Calculated properties

LiInSi2O6 clinopyroxene by DFT (PBEsol) => theoretical band gap 3.79 eV
TiV5Pd2 (space group P-4m2, no. 115), substitutional Ta impurity at the Ti site (Ta(Ti)), 1 in 4 by DFT (r2SCAN) => substitution energy 0.48 eV